First-principles data

antipolar orthorhombic (Pbca) Hf0.5Zr0.5O2 with Ge on 6.25% of the cation sites, clamped to the polar phase's (001) plane at +2% biaxial strain, in its own lowest orientation, one quasi-random Hf15Zr15Ge2O64 cell by LDA (remark: not checked against measurements) → calculated band-gap energy (counting any defect levels) 3.1 eV
[Ti(C6H11NO4)(OH)2]⁰(aq), distorted octahedral, singlet, ligand bound by 1 alcohol O, 1 alcohol OH, 1 amine N and 1 carboxyl O, protonated at coordinated alcohol O; ligand, in any protonation state: bicinate by ωB97M-V/SMD//B3LYP-D4 with no outer waters → HOMO level -10.131 eV, lowest virtual orbital energy ε_L (possibly a diffuse state) 0.622 eV, Gibbs energy of solvation in a continuum solvent -151.0 kJ/mol, dipole magnitude 15.45 D
reduced-density amorphous InGaZnO4 (ρ = 5.53 g cm⁻³), O atom (bonded to 1 Ga and 3 Zn; 2.75 Å from the defect) at an O vacancy holding one H (charge +1; as H on metal; the missing O was bonded to 1 In, 1 Ga and 1 Zn; nearest metals Ga at 1.7 Å, Zn at 2.0 Å, In at 2.3 Å, Ga at 2.8 Å and Ga at 3.3 Å) by r2SCAN (remark: such values missed their lab check; a learned potential made the glass; includes a lasting rearrangement of the glass) → C_Q (e²qQ/h) of ¹⁷O -2.48 MHz, quadrupolar asymmetry parameter η_Q 0.47
borophosphosilicate glass (BPSG) with 3 B and 2 P atoms per 14 Si atoms (Si28B6P4O75 cell), reaction B-O + NH3 → B-NH2 + H-O of one molecule with one B-O bond, in the reaction product of one representative 1.35 Å bond between the attacked B, bound to 3 O, and the leaving O, bridging 1 B and 1 Si at 149° by r2SCAN+rVV10 (remark: the glass is a bond-switching model) → B–O distance (attacked atom to leaving atom) 2.20 Å, distance from the molecule-derived N to the attacked B site 1.41 Å, separation between the incoming molecule's N and the transferred H 3.48 Å, O···H distance (leaving atom to transferred atom) 0.98 Å
gas-phase dissociation c-Si5H10 → H9Si5 (SMILES [SiH]1[SiH2][SiH2][SiH2][SiH2]1) + H, parent molecule: cyclopentasilane by ωB97M-V//ωB97X-D3(BJ) (remark: not checked against measurements) → bond dissociation energy at 0 K 3.67 eV
bare Mo(110), reaction MoCp2H2 → MoH(C5H5)2* + H* (MoCp2H2 = bis(cyclopentadienyl)dihydridomolybdenum) at a full inhibitor layer of bis(dimethylamino)dimethylsilane (bound by SiMe2(NMe2)2 → SiC6H17N2* + ½ H2; 2.0 per nm²), 1.54 nm² cell, gas at 10 Pa by transition-state theory on rev-vdW-DF2//r2SCAN+rVV10 (remark: not checked against measurements; from a constrained structure, not a true saddle; the inhibitors move aside, over an unknown barrier; the top may be a constrained point on the way into the layer; with estimated vibrations) → decadic logarithm of the rate coefficient in s⁻¹ for reaction out of the adsorbed state at 250 °C -3.9
Si2H6 on the hydroxylated (0001) surface of hexagonal La2O3 carrying 10.0 OH groups per nm², molecular adsorption, coverage 0.83 nm⁻² by RPBE-D3//r2SCAN+rVV10 (remark: not checked against measurements; one of several forms of this termination; the surface is metastable, as it has a lower form) → E_ad (negative values indicate attraction to the surface) -0.47 eV
Ir_3 on H-terminated Si(100)-(2×1), one H per dimer atom, most stable structure found, including reactions with the surface by r2SCAN+rVV10 (remark: may include a change of the surface itself; it reacts with the surface, and a lower structure may well be missing) → shortest Ir-Ir internuclear distance in the cluster 2.86 Å, distance to the nearest surface H atom 1.57 Å, net spin magnetisation of the cluster by Hirshfeld partitioning 0.0 μB, E_adh, frozen free-cluster reference (positive = bound) 14.64 eV